Computed values

According to HISS, the (11-20) MoBaF6 surface (space group R-3m, no. 166) (11.2 Å thin film) has a VBM depth below vacuum of 7.68 eV. According to HSE06, the (010) IrSb2 surface (space group P2_1/c, no. 14) (13.1 Å thin film) has a VBM depth below vacuum of 4.91 eV. According to r2SCAN+rVV10, the (100) MoAgLiO4 surface (space group I-4, no. 82) (12.6 Å thin film) has a VBM depth below vacuum of 7.12 eV. According to PBEsol, the (100) RbSb surface (space group P2_12_12_1, no. 19) (10.8 Å thin film) has a VBM depth below vacuum of 3.10 eV. According to r2SCAN, the (010) surface of RhBi2 (space group P21/c) (6.8 Å film) has a VBM depth below vacuum of 4.19 eV. At the HSE06 level, the (11-20) LaBaNO surface (space group R3m, no. 160) (11.3 Å thin film) shows a VBM depth below vacuum of 2.55 eV. According to HSE06+D3(BJ), a freestanding sheet of YBr3 (space group R-3, no. 148) (1-layer) has a VBM depth below vacuum of 8.38 eV. According to HSE06+D3(BJ), a freestanding sheet of MoCu2Cl6 (space group R3, no. 146) (N = 2 layers) (remark: doubtful) has a VBM depth below vacuum of 6.76 eV. At the r2SCAN level, the (101) TaLaO4 surface (space group I4_1/a, no. 88) (9.7 Å thin film) shows a VBM depth below vacuum of 5.49 eV. At the r2SCAN level, the (11-20) ordered In0.25Al0.75As surface (space group P3m1, no. 156) (6.1 Å thin film) shows a VBM depth below vacuum of 5.63 eV. According to HSE06, the (100) AuFrSe surface (space group Cmcm, no. 63) (14.6 Å thin film) has a VBM depth below vacuum of 4.54 eV. At the HSE06 level, the (110) ZnFrI3 surface (space group Cmc2_1, no. 36) (14.5 Å thin film) shows a VBM depth below vacuum of 6.26 eV. According to SCAN+rVV10, the (010) surface of PbO2 (space group Pnnm) (12.5 Å film) has a VBM depth below vacuum of 7.97 eV. At the HISS level, the (11-20) SnInBr3 surface (space group R3c, no. 161) (4.0 Å thin film) shows a VBM depth below vacuum of 6.41 eV. According to HSE06, the (110) surface of Rb2Cd2SSe2 (space group C2/m) (12.2 Å film) has a VBM depth below vacuum of 4.51 eV. According to PBEsol, the (10-10) BiSrNa surface (space group P-62m, no. 189) (14.4 Å thin film) has a VBM depth below vacuum of 2.99 eV. According to HSE06, the (010) Ga3InPAs3 surface (space group P1, no. 1) (8.1 Å thin film) has a VBM depth below vacuum of 5.46 eV. According to HSE06, the (11-20) HfPbO3 surface (space group R-3, no. 148) (11.0 Å thin film) has a VBM depth below vacuum of 6.66 eV. At the r2SCAN level, a (001) film of HfSnO4 (about 10 Å thick (on the ordered crystal's own axes), with Se for the outermost O) shows a VBM depth below vacuum of 6.68 eV. According to HSE06, the (11-20) TlKCl2 surface (space group R3m, no. 160) (10.8 Å thin film) has a VBM depth below vacuum of 6.27 eV. According to HSE06, the (110) AcBr2I surface (space group Cmcm, no. 63) (8.9 Å thin film) has a VBM depth below vacuum of 6.62 eV. According to r2SCAN, Cd substituting for Zn in a sheet of ZnSnSSe (1 in every 9 substituted) (remark: doubtful) has a VBM depth below vacuum of 5.86 eV. At the LDA+U level, the (001) surface of UPb2TeO8 (space group P21/c) (7.9 Å film) shows a VBM depth below vacuum of 6.18 eV. At the SCAN+rVV10 level, the (100) HgPb2S3 surface (space group C2/m, no. 12) (12.0 Å thin film) shows a VBM depth below vacuum of 4.78 eV.